| Crystal | Case | Theory | Remark | Result |
|---|---|---|---|---|
| CrSb(10-10) [P63/mmc]/Ba3MgNb2O9(11-20) [P-3m1] | - | r²SCAN+rVV10 with HSE06 band edges | this method failed a lab check: a barrier's change between two metals on one substrate | barrier height ΦBn 0.22 eV; barrier height ΦBp 4.04 eV |
| V(110) on BaO(001) (rock salt structure) | - | r²SCAN+rVV10 with HSE06 band edges | - | barrier height ΦBn -0.30 eV |
| BaWO4(101)/Mo(110) interface | - | r²SCAN+rVV10 with HSE06 band edges | - | barrier height ΦBn 1.84 eV |
| Mo3Si contact to InAs(001) | - | r²SCAN with HSE06 band edges | this method failed a lab check: a barrier's change between two contacts on one III–V crystal; this method failed a lab check: a barrier's change between two nitrides or other such compounds on Si or Ge | barrier height ΦBn -0.36 eV; barrier height ΦBp 0.61 eV |
| Pt2Si contact to InAs(110) | - | r²SCAN with HSE06 band edges | this method failed a lab check: a barrier's change between two contacts on one III–V crystal; this method failed a lab check: a barrier's change between two nitrides or other such compounds on Si or Ge | barrier height ΦBn -0.54 eV; barrier height ΦBp 0.79 eV |
| TbAs(100) [Fm-3m]/La4Ti3O12(0001) [R-3] | - | r²SCAN+rVV10 with HSE06 band edges | this method failed a lab check: a barrier's change between two metals on one substrate; 4f levels left out | barrier height ΦBn 0.49 eV; barrier height ΦBp 4.01 eV |
| TiGe2 contact to AlGaN2(000-1) | - | r²SCAN with HSE06 band edges | this method failed its lab check | barrier height ΦBn 1.44 eV; barrier height ΦBp 2.75 eV |
| interfacial aluminum impurity on silicon lattice sites, MoSi2(001) on Si(110) | areal density 1.59 × 10¹⁴ cm⁻² | HSE06 | an idealized interface; the same calculation in r2SCAN failed its lab check | barrier height for electrons (ΦB,n) 0.68 eV; φB,p 0.47 eV |
| Yb3Si5 contact to Ga2AsSb(110) | - | r²SCAN with HSE06 band edges | this method failed a lab check: a barrier's change between two contacts on one III–V crystal; this method failed a lab check: a barrier's change between two nitrides or other such compounds on Si or Ge | barrier height ΦBn 0.04 eV; barrier height ΦBp 0.37 eV |
| FeNi(100) [P4/mmm]/ZnTe(110) [F-43m] | - | r²SCAN+rVV10 with HSE06 band edges | this method failed a lab check: a barrier's change between two metals on one substrate | barrier height ΦBn 1.01 eV; barrier height ΦBp 1.02 eV |
| Cmcm YGe(010) on Pnnm In4Se3(010) | - | r²SCAN+rVV10 with HSE06 band edges | this method failed a lab check: a barrier's change between two metals on one substrate | barrier height ΦBn -0.15 eV; barrier height ΦBp 0.78 eV |
| Mg-terminated KMgF3(001)/V(110) interface | - | r²SCAN+rVV10 with HSE06 band edges | - | barrier height ΦBn 3.48 eV |
| amorphous La0.8Sc0.2O1.5 on GaN | - | r²SCAN with hybrid band edges | a learned potential made the glass; this method failed a lab check: barrier for electrons | conduction-edge offset (insulator relative to the semiconductor) 2.052 eV |
| GaN/amorphous Ga0.9B0.1O1.5 interface | - | r²SCAN with hybrid band edges | a learned potential made the glass; this method failed a lab check: barrier for electrons | conduction-edge offset (insulator relative to the semiconductor) 0.541 eV |
| CrB contact to H-terminated diamond(110) | - | r²SCAN with HSE06 band edges | this method failed its lab check | barrier height ΦBn 4.98 eV; barrier height ΦBp 0.32 eV |
| RuAl(110) on NaCl(001) (rock salt structure) | - | r²SCAN+rVV10 with HSE06 band edges | - | barrier height ΦBn 2.68 eV |
| TaC contact to AlGaAs2(001) | - | r²SCAN with HSE06 band edges | this method failed a lab check: a barrier's change between two contacts on one III–V crystal; this method failed a lab check: a barrier's change between two nitrides or other such compounds on Si or Ge | barrier height ΦBn 0.47 eV; barrier height ΦBp 1.26 eV |
| HfN contact to diamond(110) | - | r²SCAN with HSE06 band edges | this method failed its lab check | barrier height ΦBn 4.24 eV; barrier height ΦBp 1.06 eV |
| HfPt3 contact to 6H-SiC(000-1) | - | r²SCAN with HSE06 band edges | this method failed its lab check | barrier height ΦBn 1.03 eV; barrier height ΦBp 1.88 eV |
| monolayer WSi2N4 on Ti(11-20) | - | r²SCAN+rVV10 with HSE06 band edges | this method failed a lab check: a barrier's change between two contacts, against spectra | barrier height ΦBn 0.115 eV; barrier height ΦBp 2.579 eV |
| monolayer GaTe on NiSi2(111) | - | r²SCAN+rVV10 with HSE06 band edges | this method failed a lab check: a barrier's change between two contacts, against spectra | barrier height ΦBn 0.936 eV; barrier height ΦBp 1.187 eV |
| PbO(001)/Ir(111) interface | - | r²SCAN+rVV10 with HSE06 band edges | - | barrier height ΦBn 0.78 eV |
| TiPdGe contact to O-terminated diamond(111) | - | r²SCAN with HSE06 band edges | this method failed its lab check | barrier height ΦBn 3.09 eV; barrier height ΦBp 2.21 eV |
| Ti3Al(0001) [P63/mmc]/CaI2(0001) [P-3m1] | - | r²SCAN+rVV10 with HSE06 band edges | this method failed a lab check: a barrier's change between two metals on one substrate | barrier height ΦBn 1.26 eV; barrier height ΦBp 3.02 eV |